Simulation summary

r²SCAN+rVV10 with HSE06 band edges predicts that Cr(100) on top of B4C(010) (remark: this method failed a lab check: a barrier's change between two metals on one substrate) has an n-type Schottky barrier of 2.02 eV and a p-type Schottky barrier of 1.76 eV.

r²SCAN+rVV10 with HSE06 band edges predicts that Cmcm LaRh(010) on Pnma GdScO3(001) (remark: this method failed a lab check: a barrier's change between two metals on one substrate; 4f levels left out) has an n-type Schottky barrier of 2.55 eV and a p-type Schottky barrier of 3.74 eV.

Measurements on Ag on CdSe find a Schottky barrier for electrons of 0.43 eV (300 K, vacuum cleaved, photoresponse). r²SCAN+rVV10 with HSE06 band edges gives Ag(110) on top of cubic CdSe(110), lattice match 2 (remark: this method failed a lab check: a barrier's change between two metals on one substrate) an n-type Schottky barrier of 0.0882 eV and a p-type Schottky barrier of 1.30 eV.

r²SCAN+rVV10 with HSE06 band edges gives ZrN(100) on top of Ba2SnO4(001) (remark: this method failed a lab check: a barrier's change between two metals on one substrate) an n-type Schottky barrier of 0.573 eV and a p-type Schottky barrier of 3.85 eV.

r²SCAN+rVV10 with HSE06 band edges gives Fm-3m Au(111) on I4/mcm TlInSe2(100), fit 3 (remark: this method failed a lab check: a barrier's change between two metals on one substrate) an n-type Schottky barrier of 0.250 eV and a p-type Schottky barrier of 0.699 eV.

r²SCAN+rVV10 with HSE06 band edges predicts that ZrMo2(110) on top of In4Te3(010) (remark: this method failed a lab check: a barrier's change between two metals on one substrate) has an n-type Schottky barrier of 0.560 eV and a p-type Schottky barrier of -0.0931 eV.

r²SCAN+rVV10 with HSE06 band edges gives ScB2(10-11) on top of ZnWO4(010) (remark: this method failed a lab check: a barrier's change between two metals on one substrate) an n-type Schottky barrier of 0.188 eV and a p-type Schottky barrier of 4.16 eV.

r²SCAN with HSE06 band edges gives GdSi on Ge(001) (remark: 4f levels left out) an n-type Schottky barrier of 0.337 eV and a p-type Schottky barrier of 0.315 eV.

r²SCAN+rVV10 with HSE06 band edges gives Pd2Si(10-10) on top of Rb2PtS2(011) (remark: this method failed a lab check: a barrier's change between two metals on one substrate) an n-type Schottky barrier of 0.887 eV and a p-type Schottky barrier of 1.52 eV.

r²SCAN+rVV10 with HSE06 band edges gives Pnma Nb2C(100) on Immm Na2PtO2(011) (remark: this method failed a lab check: a barrier's change between two metals on one substrate) an n-type Schottky barrier of 0.931 eV and a p-type Schottky barrier of 2.26 eV.

r²SCAN with HSE06 band edges predicts that V3Si deposited on Si(001) has an n-type Schottky barrier of 0.455 eV and a p-type Schottky barrier of 0.664 eV.

r²SCAN+rVV10 with HSE06 band edges gives P63/mmc Hf(10-11) on I-42m Cu2ZnSiTe4(001), fit 2 (remark: this method failed a lab check: a barrier's change between two metals on one substrate) an n-type Schottky barrier of 0.777 eV and a p-type Schottky barrier of 0.101 eV.

r²SCAN+rVV10 with HSE06 band edges gives V(110) on LaOBr(001) (matlockite structure) an n-type Schottky barrier of 1.19 eV.

r²SCAN+rVV10 with HSE06 band edges gives Tl(0001) on top of In5Cl9(10-11) (remark: this method failed a lab check: a barrier's change between two metals on one substrate) an n-type Schottky barrier of 0.364 eV and a p-type Schottky barrier of 3.32 eV.

r²SCAN+rVV10 with HSE06 band edges gives the Zr(0001)–ML MoSSe (Se side down) interface (remark: the sheet didn't stay whole; this method failed a lab check: a barrier's change between two contacts, against spectra) an n-type Schottky barrier of 0.679 eV and a p-type Schottky barrier of 1.27 eV.

r²SCAN+rVV10 with HSE06 band edges predicts that Pm-3m SrTl(100) on P-31m BaSb2O6(10-11) (remark: this method failed a lab check: a barrier's change between two metals on one substrate) has an n-type Schottky barrier of 0.0724 eV and a p-type Schottky barrier of 4.79 eV.

r²SCAN+rVV10 with HSE06 band edges gives Fm-3m Ni(100) on I4mm BaSrTi2O6(110) [perovskite (100)] (remark: this method failed a lab check: a barrier's change between two metals on one substrate) an n-type Schottky barrier of 0.270 eV and a p-type Schottky barrier of 3.04 eV.

r²SCAN with HSE06 band edges predicts that HfN deposited on BeTe(110) (remark: this method failed a lab check: a barrier's change between two contacts on one III–V crystal; this method failed a lab check: a barrier's change between two nitrides or other such compounds on Si or Ge) has an n-type Schottky barrier of 1.64 eV and a p-type Schottky barrier of 0.764 eV.

r²SCAN+rVV10 with HSE06 band edges gives Cu(110) on top of KHoS2(10-14), lattice match 2 (remark: this method failed a lab check: a barrier's change between two metals on one substrate; 4f levels left out) an n-type Schottky barrier of 0.683 eV and a p-type Schottky barrier of 2.50 eV.

r²SCAN+rVV10 with HSE06 band edges predicts that Zr2InN(0001) on top of BAs(111)B (remark: this method failed a lab check: a barrier's change between two metals on one substrate) has an n-type Schottky barrier of 0.478 eV and a p-type Schottky barrier of 1.28 eV.

r²SCAN+rVV10 with HSE06 band edges gives TaC(100) on top of polar orthorhombic ZrO2(100) (remark: this method failed a lab check: a barrier's change between two metals on one substrate) an n-type Schottky barrier of 1.34 eV and a p-type Schottky barrier of 4.16 eV.

r²SCAN+rVV10 with HSE06 band edges predicts that Nb(110) on top of CaMg2As2(0001), lattice match 3 (remark: this method failed a lab check: a barrier's change between two metals on one substrate) has an n-type Schottky barrier of 0.476 eV and a p-type Schottky barrier of 1.37 eV.

r²SCAN+rVV10 with HSE06 band edges gives the Pt(111)–ML MoSi2N4 interface (remark: this method failed a lab check: a barrier's change between two contacts, against spectra) an n-type Schottky barrier of 1.41 eV and a p-type Schottky barrier of 0.963 eV.

r²SCAN+rVV10 with HSE06 band edges gives Fm-3m Al(111) on I-42d AgGaTe2(110), fit 2 (remark: this method failed a lab check: a barrier's change between two metals on one substrate) an n-type Schottky barrier of 0.388 eV and a p-type Schottky barrier of 0.671 eV.